First-principles data

When a Ga atom (bonded to 4 O; 3.52 Å from the defect) at an O vacancy holding one H (charge -1; as H on metal; the missing O was bonded to 2 Ga and 1 Zn; nearest metals Ga at 1.8 Å, Ga at 1.8 Å, Zn at 2.4 Å, Zn at 3.0 Å and Zn at 3.3 Å) in amorphous GaZnO_x (Ga/Zn = 1/1) is calculated with HSE06 on r2SCAN geometries (remark: such values missed their lab check; a learned potential made the glass; metals trap two of the electrons; the sign means little, as η is near 1), the gallium-71 quadrupolar coupling C_Q is 10.5 MHz.
When the band of the skeletal bend at C bonded to three C and Ru (mixed with the rock of CH3 bonded to C; the highest in wavenumber of 3 such; one mode per cell) at the reacting site after the step Ru(dmbd)(CO)3 → Ru(dmbd)(CO)2* + CO* (dmbd = 2,3-dimethylbutadiene) on bare W(110) (1.1 nm² cell) is calculated with rev-vdW-DF2 (remark: not checked against measurements; the product may have lower forms), the IR intensity per cell with the field normal to the surface is 0.1 km/mol.
We ran PBEsol on the band of the Si-O stretch of OH bonded to Hf and Si (one mode per cell) at the reacting site after the step O-HfI3* + H2S → O-HfI2(SH)* + HI (earlier: HfI4 binds at O-H and loses I as HI) on hydroxylated (101) face of α-cristobalite SiO2 with 4.9 OH nm⁻² present as single silanols (A_cell = 1.6 nm²) (remark: such values missed their lab check in r2SCAN+rVV10; the product may have lower forms) and found that its harmonic vibrational wavenumber ν̃ is 794 cm-1.
When Os on Hf's site in monoclinic HfO2 (P21/c) (charge -2, atom: Hf with 7 O at 1.96 to 2.27 Å, 3.9 Å from the defect) is calculated with PBEsol ΔSCF on r2SCAN geometries (remark: such values missed their lab check, which had only other elements; the frozen core may make Hf's shifts 10 to 20% too large), the ΔBE(Hf 4f) vs. defect-free bulk is -0.89 eV.